Computed values

## SrGaGeH (space group P3m1)
DFT-PBEsol results
elastic constant C33: 65.42 GPa
elastic constant C44: 42.56 GPa
Hill-averaged Poisson ratio: 0.179
polycrystalline longitudinal sound velocity: 4.600 km s⁻¹
v_t (polycrystal): 2.875 km s⁻¹
Debye temperature from elastic constants: 356.4 K

## alpha-BeSO₄, +1.2% biaxial strain in the (001) plane
DFT-PBEsol results
elastic constant C33: 86.41 GPa
elastic constant C44: 32.04 GPa
strain-induced change in total energy: 0.262 meV/atom
mean in-plane stress σ_∥ (positive = tensile): 0.535 GPa
Hill-averaged Poisson ratio: 0.110
polycrystalline longitudinal sound velocity: 5.526 km s⁻¹

## HfTiNbN3 (space group I4mm)
DFT-PBEsol results
elastic constant C33: 551.1 GPa
elastic constant C44: 116.0 GPa
ħω_p (directional average): 7.421 eV
Drude plasma frequency for light polarized in the basal plane: 8.807 eV
c-axis Drude plasma frequency: 3.176 eV
direction-averaged ρλ: 7.159 10⁻¹⁶ Ω m²

## Ta₂VN₃ (space group P6̄2m)
DFT (r2SCAN) results
elastic constant C33: 700.3 GPa
elastic constant C44: 192.6 GPa
ħω_p (directional average): 2.899 eV
Drude plasma frequency for light polarized in the basal plane: 2.878 eV
c-axis Drude plasma frequency: 2.941 eV
direction-averaged ρλ: 29.21 10⁻¹⁶ Ω m²

## AlBNAs (space group R3m), -1% uniaxial strain along [0001]
DFT-PBEsol results
elastic constant C33: 363.2 GPa
elastic constant C44: 72.12 GPa
strain-induced change in total energy: 1.332 meV/atom
uniaxial normal stress (compression negative): -3.457 GPa
Hill-averaged Poisson ratio: 0.228
polycrystalline longitudinal sound velocity: 8.312 km s⁻¹

## ZrWTi₂C₄ (space group I4̄m2)
DFT-PBEsol results
elastic constant C33: 627.3 GPa
elastic constant C44: 180.7 GPa
Hill-averaged Poisson ratio: 0.213
polycrystalline longitudinal sound velocity: 8.295 km s⁻¹
v_t (polycrystal): 5.007 km s⁻¹
Debye temperature from elastic constants: 750.2 K

## D022 TaAl₃ (space group I4/mmm)
DFT-PBEsol results
elastic constant C33: 291.1 GPa
elastic constant C44: 109.8 GPa
maximum zone-centre phonon frequency ω_max of the modelled cell: 397.8 1/cm
Hill-averaged Poisson ratio: 0.188
polycrystalline longitudinal sound velocity: 6.400 km s⁻¹
v_t (polycrystal): 3.966 km s⁻¹

## W₂Al₃ (space group I4/mmm)
DFT-PBEsol results
elastic constant C33: 291.4 GPa
elastic constant C44: 110.8 GPa
ħω_p (directional average): 4.525 eV
Drude plasma frequency for light polarized in the basal plane: 4.762 eV
c-axis Drude plasma frequency: 4.008 eV
direction-averaged ρλ: 12.22 10⁻¹⁶ Ω m²

## hexagonal LaBr₃
RPBE results
elastic constant C33: 46.62 GPa
elastic constant C44: 17.21 GPa
Hill-averaged Poisson ratio: 0.295
polycrystalline longitudinal sound velocity: 2.816 km s⁻¹
v_t (polycrystal): 1.519 km s⁻¹
Debye temperature from elastic constants: 155.7 K

## GaAlN2 (space group P4/mmm), +1.2% biaxial strain in the (001) plane
DFT-PBEsol results
elastic constant C33: 423.7 GPa
elastic constant C44: 254.7 GPa
strain-induced change in total energy: 3.175 meV/atom
mean in-plane stress σ_∥ (positive = tensile): 4.746 GPa
Hill-averaged Poisson ratio: 0.198
polycrystalline longitudinal sound velocity: 9.032 km s⁻¹

## rhombohedral KNbO₃
DFT-PBEsol results
elastic constant C33: 240.0 GPa
elastic constant C44: 37.65 GPa
Hill-averaged Poisson ratio: 0.335
polycrystalline longitudinal sound velocity: 6.557 km s⁻¹
v_t (polycrystal): 3.267 km s⁻¹
Debye temperature from elastic constants: 466.1 K

## TaWMoP₃ (space group P3m1)
DFT-PBEsol results
elastic constant C33: 486.6 GPa
elastic constant C44: 199.9 GPa
ħω_p (directional average): 4.573 eV
Drude plasma frequency for light polarized in the basal plane: 4.225 eV
c-axis Drude plasma frequency: 5.200 eV
direction-averaged ρλ: 12.71 10⁻¹⁶ Ω m²

## wurtzite SiC, at 10 GPa
DFT-PBEsol results
elastic constant C33: 601.2 GPa
elastic constant C44: 153.0 GPa
Hill-averaged Poisson ratio: 0.206
polycrystalline longitudinal sound velocity: 12.39 km s⁻¹
v_t (polycrystal): 7.538 km s⁻¹
Debye temperature from elastic constants: 1154 K
observed: SiC (3C, F-43m) at ambient pressure: Debye temperature 1200 K (300 K); SiC (phase not stated) at ambient pressure: Poisson's ratio 0.17 (dense ceramic), longitudinal speed of sound 12 km/s (ceramic, 298 K, hot-pressed), transverse speed of sound 7.2 km/s (ceramic, armour-grade tile, density 3.155 g/cm3, ultrasonic)

## CaCu₂Si₂ (space group I4/mmm)
DFT-PBEsol results
elastic constant C33: 186.9 GPa
elastic constant C44: 64.89 GPa
Hill-averaged Poisson ratio: 0.257
polycrystalline longitudinal sound velocity: 6.207 km s⁻¹
v_t (polycrystal): 3.548 km s⁻¹
Debye temperature from elastic constants: 467.8 K

## rutile GeO₂, -2.4% biaxial strain in the (001) plane
DFT-PBEsol results
elastic constant C33: 523.3 GPa
elastic constant C44: 157.5 GPa
strain-induced change in total energy: 13.38 meV/atom
mean in-plane stress σ_∥ (positive = tensile): -9.766 GPa
Hill-averaged Poisson ratio: 0.284
observed: unstrained GeO2 (rutile structure, P42/mnm): C33 599.4 GPa (298 K), C44 161.5 GPa (298 K); unstrained GeO2 (rutile, P42/mnm): Poisson's ratio 0.256 (293 K, Hill average of single-crystal elastic constants, ultrasonic pulse)

## InAlN2 (space group R-3m), on the lattice of ScAlN2
DFT-PBEsol results
elastic constant C33: 554.6 GPa
elastic constant C44: 166.3 GPa
Hill-averaged Poisson ratio: 0.254
polycrystalline longitudinal sound velocity: 8.381 km s⁻¹
v_t (polycrystal): 4.813 km s⁻¹
Debye temperature from elastic constants: 744.8 K